Calculated properties

We ran PET-OMat-S (machine-learned potential) on Ta7NbC8 in C2/m, #12 and found that its E_f is -0.63 eV per atom.
We ran DFT-LDA on CoNiCu2 in P4mm, #99 (-2.4% (001) biaxial strain) and found that its lattice strain Δd/d0 of the (001) planes is 3.112 %.
When Mg3CuO4 in Cm, #8 is calculated with DFT (PBEsol), the E_f is -2.19 eV per atom.
We ran DFT (PBEsol) on Pb6SeTe5 in P-3m1, #164 (uniaxial ε_[11-20] = +2%, ε⊥ = 0) and found that its theoretical band gap Eg is 0.52 eV.
When Pb2ZrTiO6 (lead zirconate titanate 50/50) in Pmm2, #25 is calculated with MACE-MPA-0 (machine-learned potential) (remark: doubtful: it relaxed to a cell whose proportions differ from the given one's by over 8%; without LO-TO splitting), the highest Γ-point phonon frequency is 739 cm^-1.
When CsCl-type cobalt monoaluminide is calculated with SevenNet-0 (machine-learned potential), the VRH shear modulus G is 74.88 GPa, the E_Hill is 198.9 GPa, the elastic modulus C11 is 251.2 GPa, the elastic modulus C12 is 163.8 GPa, the elastic modulus C44 is 107.4 GPa and the Poisson's ratio (Hill) is 0.328. In experiments on CoAl (Pm-3m), the Young's modulus is 300 GPa.
We ran PBEsol+D3(BJ) on GeSi2O6 in C2, #5 and found that its theoretical min. direct gap is 4.942 eV.
When MoSeTe in P-3m1, #164 (+1.5% (0001) biaxial strain) is calculated with optB88-vdW, the theoretical band gap Eg is 0.39 eV.
We ran PBE0 on InGaAl2N4 in P-42m, #111 (+0.5% (001) biaxial strain) and found that its theoretical band gap Eg is 3.82 eV.
We ran DFT (PBE) on Cd6HgTe7 in R3m, #160 (uniaxially strained by -3% along [0001]) and found that its mean lateral strain ε_lat is 0.858 %.
We ran PBE+U on Na6PtV2F18 in P1 and found that its total magnetic moment per atom is 0.07 μ_B/atom.
When Cd2SSe in P3m1, #156 (+3% (11-20) biaxial strain) is calculated with DFT (PBEsol), the theoretical band gap Eg is 0.38 eV.